DFT results

indium aluminum gallium nitride In$_6$AlGaN$_8$ in Cm, monoclinic by SevenNet-l3i5 (machine-learned potential) => shear modulus (VRH average) 59.62 GPa, modulus of elasticity (Hill average) 156.5 GPa, maximum phonon frequency at Γ (simulation cell) 601.0 cm⁻¹, ΔE$_{mix}$ vs. Cm In$_3$GaN$_4$ and Cm In$_3$AlN$_4$ 0.018 meV atom⁻¹, polycrystalline Poisson's ratio ν (Hill average) 0.312, empirical-model Hv 9.003 GPa
InGa$_3$AlBP$_6$ in P1, triclinic by MACE-MPA-0 (machine-learned potential) => shear modulus (VRH average) 39.70 GPa, modulus of elasticity (Hill average) 101.9 GPa, maximum phonon frequency at Γ (simulation cell) 463.5 cm⁻¹, ΔE$_{mix}$ vs. C2 InGa$_3$Al$_2$P$_6$ and C2 InGa$_3$B$_2$P$_6$ 24.55 meV atom⁻¹, polycrystalline Poisson's ratio ν (Hill average) 0.284, empirical-model Hv 5.994 GPa
titanium vanadium silicide TiVSi$_4$ in Amm2, orthorhombic by PET-OMat-S (machine-learned potential) => shear modulus (VRH average) 83.39 GPa, modulus of elasticity (Hill average) 209.2 GPa
ordered Ge$_{0.375}$Sn$_{0.375}$Si$_{0.25}$ in Cm, monoclinic by GFN1-xTB (tight binding) => shear modulus (VRH average) 25.42 GPa, modulus of elasticity (Hill average) 67.61 GPa, maximum phonon frequency at Γ (simulation cell) 371.7 cm⁻¹, ΔE$_{mix}$ vs. Cm Ge$_3$Si$_5$ and Cm Ge$_3$Sn$_5$ 51.56 meV atom⁻¹
Sn$_2$HfGeN$_4$ in Cm, monoclinic by MACE-MPA-0 (machine-learned potential) => shear modulus (VRH average) 31.44 GPa, modulus of elasticity (Hill average) 81.59 GPa, polycrystalline Poisson's ratio ν (Hill average) 0.298
rock-salt indium nitride by PET-MAD-S 1.6 (machine-learned potential) => shear modulus (VRH average) 105.4 GPa, modulus of elasticity (Hill average) 266.0 GPa, single-crystal elastic constant C11 283.9 GPa, single-crystal elastic constant C12 136.8 GPa, single-crystal elastic constant C44 134.2 GPa, polycrystalline Poisson's ratio ν (Hill average) 0.262
L10 NiPd in P4/mmm, tetragonal by PET-OMat-S (machine-learned potential) => shear modulus (VRH average) 65.63 GPa, modulus of elasticity (Hill average) 175.0 GPa, polycrystalline Poisson's ratio ν (Hill average) 0.334, v$_L$ (polycrystal) 5.024 km/s, transverse acoustic velocity v$_T$ in polycrystalline form 2.511 km/s, Debye temperature derived from elastic moduli 355.1 K
hafnium tin sulfide HfSnS$_4$ in Imma, orthorhombic by PET-OMat-S (machine-learned potential) => shear modulus (VRH average) 24.40 GPa, modulus of elasticity (Hill average) 60.14 GPa